First-principles data

NbCuZn (No. 187), fixed NbIrZn cell by vdW-DF3-opt1 -> density of states within about 0.2 eV of the Fermi energy 0.669 states/eV per atom, mean Fermi speed 3.220 10⁵ m/s
Co2Al2Si (No. 164), -2% uniaxial deformation along [0001] by r2SCAN+rVV10 -> density of states within about 0.2 eV of the Fermi energy 0.583 states/eV per atom, E(ε) − E(0) 4.953 meV per atom, stress along the uniaxial loading direction (positive for tension) -6.407 GPa
SrLaZn2Sb2 (No. 164), fixed SrLaCu2Sb2 cell by LDA -> density of states within about 0.2 eV of the Fermi energy 0.561 states/eV per atom
Sc6RuP2 (No. 189) by N12 -> density of states within about 0.2 eV of the Fermi energy 1.202 states/eV per atom
Nb3Si5As (No. 5), fixed Nb3Ge5As cell by HSE06 -> density of states within about 0.2 eV of the Fermi energy 0.225 states/eV per atom
CoIrGe2 (No. 31) by r2SCAN+SOC -> density of states within about 0.2 eV of the Fermi energy 0.706 states/eV per atom
AgCuZn2 (No. 25) by HSE06 -> density of states within about 0.2 eV of the Fermi energy 0.239 states/eV per atom, mean Fermi speed 12.27 10⁵ m/s
TiNiAl2 (No. 63) by MS2 -> density of states within about 0.2 eV of the Fermi energy 0.534 states/eV per atom